Computed values

[r2SCAN] MoPd3Pt3 [No. 176], (0001)-oriented surface (remark: on (0001), S next to Mo, H to Pt, at a higher saddle than the lowest, with the bond at 1.60 Å): H2S dissociation TS energy (r2SCAN) = -0.906 eV
[r2SCAN] Ni3RuSc4 [No. 123], (104)-oriented surface (remark: on (104), S nearest to Ru and Sc, H to Ru, at a higher saddle than the lowest, with the bond at 1.39 Å): H2S dissociation TS energy (r2SCAN) = -1.011 eV